DFT results

formula & method & remark & result \\
\hline
Fm-3m YH2(111) on F-43m GaN(110), fit 2 & r2SCAN+rVV10 & this method failed a lab check: work of separation & work of separation 2.07 J/m² \\
Pm-3m RbAu(110) on F-43m GaAs(110) & r2SCAN+rVV10 with HSE06 band edges & - & valence offset (film less substrate) 0.00961 eV; conduction offset (film less substrate) -1.12 eV \\
W (110) contact to ML ZrS$_{2}$ & r2SCAN+rVV10 & the sheet didn't stay whole & unrelaxed work of separation 2.71 J/m²; spacing 2.00 Å; work function of the contact 4.87 eV; change of vacuum level on adding the sheet 0.0580 eV \\
ZrSeS/WSeS vdW heterojunction & r2SCAN+rVV10 with HSE06 band edges & this method failed a lab check: barrier for holes & hole barrier from the lower sheet into the upper 0.330 eV \\